DFT results

We ran DFT-r2SCAN on the Sb–N complex (SbSn–NO) in rutile tin(IV) oxide (remark: N_O–Sb_Sn(+6) may not be converged; the host may rearrange around N_O–Sb_Sn(+6)) and found that its metastable transition level (+6/+5) above Ev is 0.13 eV. We ran r2SCAN+rVV10 on a SnP2S6(0001) slab (space group R3) (outermost layer 3 S, subsurface P, from the bulk band edges) and found that its VBM depth below vacuum is 6.49 eV. When the (0 0 1) facet of Al2(B3O7)(OH) (space group Pnma) (outermost layer O, subsurface 2 Al, from the bulk band edges) is calculated with DFT-r2SCAN, the VBM depth below vacuum is 7.89 eV. We ran r2SCAN with HSE06 band edges on MgAu2F8 (space group P2_1/c) (remark: only lower bounds) and found that its p-type Fermi-level pinning energy relative to the valence band maximum is -0.25 eV.